{"formula": "low-density amorphous InGaZnO4 (5.24 g/cm³)", "case": "In atom (neighbours O at 2.02, 2.07, 2.11, 2.13 and 2.39 Å; nearest metal Ga at 3.01 Å; 4.32 Å from the defect) at an O vacancy (charge +1; the missing O was bonded to 1 In, 1 Ga and 1 Zn; nearest metals Ga at 1.7 Å, In at 2.2 Å, Zn at 3.0 Å, Zn at 3.4 Å and Zn at 3.8 Å)", "xc": "HSE06 on r2SCAN geometries", "remark": "not checked against measurements; a learned potential made the glass; this method's Ga and In couplings were 30 to 70% too small in two measured radicals; the isotropic part lacks core polarization; this form is never the stable one in HSE06", "isotropic ¹¹⁵In hyperfine coupling [MHz]": 24.2, "principal ¹¹⁵In hyperfine value (smallest in size) [MHz]": 23.0, "principal ¹¹⁵In hyperfine value (middle in size) [MHz]": 23.2, "principal ¹¹⁵In hyperfine value (largest in size) [MHz]": 26.2}